Computed values

compound & space group & system & method & result \\
\hline
MgLaCu₂ & No. 166 & - & DFT (r2SCAN) & mass per unit volume 5.764 g/cm³; average nearest-neighbor distance ⟨d_NN⟩ 2.726 Å; length of lattice vector a 4.544 Å; cell parameter along the c axis 14.03 Å; average of the 10 shortest interatomic distances from the Cu site 2.896 Å \\
KPbSb & No. 129 & - & DFT-PBEsol & mass per unit volume 5.386 g/cm³; average nearest-neighbor distance ⟨d_NN⟩ 3.304 Å; length of lattice vector a 5.314 Å; cell parameter along the c axis 8.037 Å; average of the 4 shortest interatomic distances from the Pb site 3.182 Å \\
AuGaS₂ & No. 122 & - & hybrid DFT (HSE06) & mass per unit volume 6.451 g/cm³; average nearest-neighbor distance ⟨d_NN⟩ 2.352 Å; length of lattice vector a 5.656 Å; cell parameter along the c axis 10.65 Å; average of the 4 shortest interatomic distances from the Au site 2.516 Å \\
Na₂PtS₂ & No. 71 & - & DFT (r2SCAN) & mass per unit volume 5.094 g/cm³; average nearest-neighbor distance ⟨d_NN⟩ 2.604 Å; length of lattice vector a 3.526 Å; b 6.703 Å; cell parameter along the c axis 8.419 Å; average of the 17 shortest interatomic distances from the Na site 3.390 Å \\
Na₂Mg₂SbP & No. 99 & 1/1 SL & DFT (r2SCAN) & mass per unit volume 2.827 g/cm³; average nearest-neighbor distance ⟨d_NN⟩ 2.806 Å; length of lattice vector a 4.465 Å; cell parameter along the c axis 7.287 Å; average distance d_avg from Sb to the 9 nearest atoms 3.087 Å; average distance d_avg from P to the 9 nearest atoms 2.991 Å \\
La₂Cu & No. 164 & - & DFT (r2SCAN) & mass per unit volume 6.268 g/cm³; average nearest-neighbor distance ⟨d_NN⟩ 2.998 Å; length of lattice vector a 3.814 Å; cell parameter along the c axis 7.179 Å; average of the 6 shortest interatomic distances from the Cu site 2.998 Å \\
Ca₄GaSn & No. 123 & - & DFT-PBEsol & mass per unit volume 2.888 g/cm³; average nearest-neighbor distance ⟨d_NN⟩ 3.186 Å; length of lattice vector a 5.172 Å; cell parameter along the c axis 7.495 Å; average of the 8 shortest interatomic distances from the Sn site 3.205 Å \\
ZrTiAl₂ & No. 123 & - & DFT (r2SCAN) & mass per unit volume 4.532 g/cm³; average nearest-neighbor distance ⟨d_NN⟩ 2.914 Å; average distance d_avg from Zr to the 12 nearest atoms 2.924 Å \\
HgCd3S4 & R3m & - & DFT (r2SCAN) & mass per unit volume 5.412 g/cm³; average nearest-neighbor distance ⟨d_NN⟩ 2.548 Å; length of lattice vector a 4.167 Å; cell parameter along the c axis 40.77 Å; average of the 4 shortest interatomic distances from the Cd site 2.547 Å \\
Fr₃CsBr₄F₄ & No. 38 & - & hybrid DFT (HSE06) & mass per unit volume 5.002 g/cm³; average nearest-neighbor distance ⟨d_NN⟩ 2.615 Å; length of lattice vector a 6.275 Å; b 6.275 Å; cell parameter along the c axis 20.20 Å; avg. 1NN shell distance (F site) 2.502 Å \\
HfTiCN & Pmma & - & DFT (r2SCAN) & mass per unit volume 9.448 g/cm³; average nearest-neighbor distance ⟨d_NN⟩ 2.186 Å; length of lattice vector a 5.256 Å; b 3.144 Å; cell parameter along the c axis 5.369 Å; average of the 6 shortest interatomic distances from the Ti site 2.231 Å \\
W3Ge5As & C2 & - & DFT (r2SCAN) & mass per unit volume 11.95 g/cm³; average nearest-neighbor distance ⟨d_NN⟩ 2.647 Å; length of lattice vector a 4.823 Å; b 8.347 Å; cell parameter along the c axis 6.833 Å; angle β between the conventional lattice vectors a and c 90.81 ° \\